Simulation summary

gas-phase protolysis Cu(acac)2 + (CH3)2NNH2 → Cu(CH3N(CH3)NH)(acac) + Hacac, Hacac: acetylacetone (enol), acac: acetylacetonate by transition-state theory with Eckart tunneling on r2SCAN-D4//ωB97X-D3(BJ) (remark: the same calculation in ωB97M-V missed its lab check on rates) => log₁₀[k∞(100 °C)/(cm³ molec⁻¹ s⁻¹)] -19.5, log₁₀[k∞(200 °C)/(cm³ molec⁻¹ s⁻¹)] -18.6, log₁₀[k∞(300 °C)/(cm³ molec⁻¹ s⁻¹)] -18.0, log₁₀[k∞(400 °C)/(cm³ molec⁻¹ s⁻¹)] -17.5
the gas-phase ligand exchange SiH(CH3)2(N(CH3)2) + BH3 → SiH2(CH3)(N(CH3)2) + BH2CH3 by transition-state theory with Eckart tunneling on CCSD(T)//ωB97X-D3(BJ) (remark: not checked against measurements; the pair may be trapped as a complex) => log₁₀[k∞(100 °C)/(cm³ molec⁻¹ s⁻¹)] -20.9, log₁₀[k∞(200 °C)/(cm³ molec⁻¹ s⁻¹)] -19.5, log₁₀[k∞(300 °C)/(cm³ molec⁻¹ s⁻¹)] -18.6, log₁₀[k∞(400 °C)/(cm³ molec⁻¹ s⁻¹)] -17.9
the gas-phase protolysis SnH3Cl + H2 → SnH4 + HCl by transition-state theory with Eckart tunneling on ωB97M-V//ωB97X-D3(BJ) (remark: this method missed its lab check on rates) => log₁₀[k∞(100 °C)/(cm³ molec⁻¹ s⁻¹)] -38.3, log₁₀[k∞(200 °C)/(cm³ molec⁻¹ s⁻¹)] -32.6, log₁₀[k∞(300 °C)/(cm³ molec⁻¹ s⁻¹)] -28.9, log₁₀[k∞(400 °C)/(cm³ molec⁻¹ s⁻¹)] -26.2
gas-phase oxidative addition Cu(hfac) + CH3CH2I → Cu(C2H5)(hfac)I, hfac: hexafluoroacetylacetonate by transition-state theory with Eckart tunneling on PW6B95-D3(BJ)//ωB97X-D3(BJ) (remark: the same calculation in ωB97M-V missed its lab check on rates; overstated, as the saddle lies below the reactants; may be far slower at low pressure; backside and radical paths weren't searched) => log₁₀[k∞(100 °C)/(cm³ molec⁻¹ s⁻¹)] -9.9, log₁₀[k∞(200 °C)/(cm³ molec⁻¹ s⁻¹)] -10.7, log₁₀[k∞(300 °C)/(cm³ molec⁻¹ s⁻¹)] -11.5, log₁₀[k∞(400 °C)/(cm³ molec⁻¹ s⁻¹)] -12.0
W(CH₃)₆ + SiH₃N(CH₃)₂ → W(N(CH₃)₂)(CH₃)₅ + SiH₃CH₃ (ligand exchange, gas phase) by transition-state theory with Eckart tunneling on PW6B95-D3(BJ)//ωB97X-D3(BJ) (remark: not checked against measurements) => log₁₀[k∞(100 °C)/(cm³ molec⁻¹ s⁻¹)] -37.4, log₁₀[k∞(200 °C)/(cm³ molec⁻¹ s⁻¹)] -33.4, log₁₀[k∞(300 °C)/(cm³ molec⁻¹ s⁻¹)] -30.8, log₁₀[k∞(400 °C)/(cm³ molec⁻¹ s⁻¹)] -29.0
RuCl₄ + HN(CH₃)₂ → Ru(N(CH₃)₂)Cl₃ + HCl (protonolysis, gas phase) by transition-state theory with Eckart tunneling on r2SCAN-D4//ωB97X-D3(BJ) (remark: the same calculation in ωB97M-V missed its lab check on rates; a ground state's spin is unsure) => log₁₀[k∞(100 °C)/(cm³ molec⁻¹ s⁻¹)] -15.6, log₁₀[k∞(200 °C)/(cm³ molec⁻¹ s⁻¹)] -15.2, log₁₀[k∞(300 °C)/(cm³ molec⁻¹ s⁻¹)] -15.0, log₁₀[k∞(400 °C)/(cm³ molec⁻¹ s⁻¹)] -14.7
gas-phase ligand exchange between Ir(acac)(CO)₂ and TiCl₄ yielding IrCl(CO)₂ and Ti(acac)Cl₃, acac: acetylacetonate by transition-state theory with Eckart tunneling on PW6B95-D3(BJ)//ωB97X-D3(BJ) (remark: not checked against measurements) => log₁₀[k∞(100 °C)/(cm³ molec⁻¹ s⁻¹)] -18.3, log₁₀[k∞(200 °C)/(cm³ molec⁻¹ s⁻¹)] -17.7, log₁₀[k∞(300 °C)/(cm³ molec⁻¹ s⁻¹)] -17.2, log₁₀[k∞(400 °C)/(cm³ molec⁻¹ s⁻¹)] -16.9
gas-phase protolysis Co(EtCp)2 + HCOOH → Co(EtCp)(HCOO) + EtCpH, EtCpH: 1-ethylcyclopentadiene by transition-state theory with Eckart tunneling on r2SCAN-D4//ωB97X-D3(BJ) (remark: the same calculation in ωB97M-V missed its lab check on rates; needs a change of spin, so may be far slower; another path, which needs no crossing of spins, may set the rate) => decadic logarithm of the limiting high-pressure rate constant k∞ in cm³ molecule⁻¹ s⁻¹ at 100 °C on the quartet potential energy surface -23.5, decadic logarithm of the limiting high-pressure rate constant k∞ in cm³ molecule⁻¹ s⁻¹ at 200 °C on the quartet potential energy surface -21.5, decadic logarithm of the limiting high-pressure rate constant k∞ in cm³ molecule⁻¹ s⁻¹ at 300 °C on the quartet potential energy surface -20.2, decadic logarithm of the limiting high-pressure rate constant k∞ in cm³ molecule⁻¹ s⁻¹ at 400 °C on the quartet potential energy surface -19.3
vapor-phase conversion of NiCl₂ into NiH(CH₃)Cl₂ via CH₄ oxidative addition by transition-state theory with Eckart tunneling on PBE0-D3(BJ)//ωB97X-D3(BJ) (remark: the same calculation in ωB97M-V missed its lab check on rates; needs a change of spin, so may be far slower; may be far slower at low pressure; a path in another spin may be far faster) => log10(k∞/cm³ molecule⁻¹ s⁻¹) at 100 °C on the triplet surface -47.3, log10(k∞/cm³ molecule⁻¹ s⁻¹) at 200 °C on the triplet surface -39.4, log10(k∞/cm³ molecule⁻¹ s⁻¹) at 300 °C on the triplet surface -34.2, log10(k∞/cm³ molecule⁻¹ s⁻¹) at 400 °C on the triplet surface -30.5
gas-phase silylation reaction MoBr₄ + SiH₂Cl₂ → Mo(SiHCl₂)Br₃ + HBr by transition-state theory with Eckart tunneling on PW6B95-D3(BJ)//ωB97X-D3(BJ) (ωB97X-V for some structures) (remark: not checked against measurements) => log₁₀[k∞(100 °C)/(cm³ molec⁻¹ s⁻¹)] -31.5, log₁₀[k∞(200 °C)/(cm³ molec⁻¹ s⁻¹)] -27.8, log₁₀[k∞(300 °C)/(cm³ molec⁻¹ s⁻¹)] -25.4, log₁₀[k∞(400 °C)/(cm³ molec⁻¹ s⁻¹)] -23.6
gas-phase silylation reaction Mo(CH₂CHCH₂)₄ + Si₂H₆ → Mo(CH₂CHCH₂)₃(SiH₃) + SiH₃CH₂CHCH₂ by transition-state theory with Eckart tunneling on PBE0-D3(BJ)//ωB97X-D3(BJ) (remark: not checked against measurements; part of the path wasn't followed, so the barrier may be higher) => log₁₀[k∞(100 °C)/(cm³ molec⁻¹ s⁻¹)] -40.1, log₁₀[k∞(200 °C)/(cm³ molec⁻¹ s⁻¹)] -34.8, log₁₀[k∞(300 °C)/(cm³ molec⁻¹ s⁻¹)] -31.3, log₁₀[k∞(400 °C)/(cm³ molec⁻¹ s⁻¹)] -28.8
gas-phase protolysis Ru(dmpd)2 + N2H4 → Ru(NH2NH)(dmpd) + Hdmpd, Hdmpd: 2,4-dimethyl-1,3-pentadiene, dmpd: 2,4-dimethylpentadienyl by transition-state theory with Eckart tunneling on r2SCAN-D4//ωB97X-D3(BJ) (remark: the same calculation in ωB97M-V missed its lab check on rates) => log₁₀[k∞(100 °C)/(cm³ molec⁻¹ s⁻¹)] -21.1, log₁₀[k∞(200 °C)/(cm³ molec⁻¹ s⁻¹)] -18.2, log₁₀[k∞(300 °C)/(cm³ molec⁻¹ s⁻¹)] -17.3, log₁₀[k∞(400 °C)/(cm³ molec⁻¹ s⁻¹)] -16.8
the gas-phase ligand exchange Pt(CH3)2(cod) + GeH4 → PtH(CH3)(cod) + GeH3CH3, cod: 1,5-cyclooctadiene by transition-state theory with Eckart tunneling on ωB97M-V//ωB97X-D3(BJ) (remark: not checked against measurements) => log₁₀[k∞(100 °C)/(cm³ molec⁻¹ s⁻¹)] -31.3, log₁₀[k∞(200 °C)/(cm³ molec⁻¹ s⁻¹)] -27.7, log₁₀[k∞(300 °C)/(cm³ molec⁻¹ s⁻¹)] -25.4, log₁₀[k∞(400 °C)/(cm³ molec⁻¹ s⁻¹)] -23.7
gas-phase reaction CH3CH2OH + SiCl(OSiH3)3 → HCl + Si(OSiH3)3(OCH2CH3), second reactant: a molecular model of a chloride; surface modeled: silica by transition-state theory with Eckart tunneling on PW6B95-D3(BJ)//ωB97X-D3(BJ) (remark: not checked against measurements) => log₁₀[k∞(100 °C)/(cm³ molec⁻¹ s⁻¹)] -23.1, log₁₀[k∞(200 °C)/(cm³ molec⁻¹ s⁻¹)] -21.7, log₁₀[k∞(300 °C)/(cm³ molec⁻¹ s⁻¹)] -20.7, log₁₀[k∞(400 °C)/(cm³ molec⁻¹ s⁻¹)] -20.0
gas-phase silylation reaction Ga(CH₃)₃ + Si₂Cl₆ → Ga(SiCl₃)(CH₃)₂ + SiCl₃CH₃ by transition-state theory with Eckart tunneling on PW6B95-D3(BJ)//ωB97X-D3(BJ) (remark: not checked against measurements) => log₁₀[k∞(100 °C)/(cm³ molec⁻¹ s⁻¹)] -30.4, log₁₀[k∞(200 °C)/(cm³ molec⁻¹ s⁻¹)] -27.3, log₁₀[k∞(300 °C)/(cm³ molec⁻¹ s⁻¹)] -25.2, log₁₀[k∞(400 °C)/(cm³ molec⁻¹ s⁻¹)] -23.7
gas-phase proton-transfer reaction SiClF₂CH₃ + HF → SiClF₃ + CH₄ by transition-state theory with Eckart tunneling on PW6B95-D3(BJ)//ωB97X-D3(BJ) (remark: the same calculation in ωB97M-V missed its lab check on rates) => log₁₀[k∞(100 °C)/(cm³ molec⁻¹ s⁻¹)] -34.3, log₁₀[k∞(200 °C)/(cm³ molec⁻¹ s⁻¹)] -30.0, log₁₀[k∞(300 °C)/(cm³ molec⁻¹ s⁻¹)] -27.1, log₁₀[k∞(400 °C)/(cm³ molec⁻¹ s⁻¹)] -25.0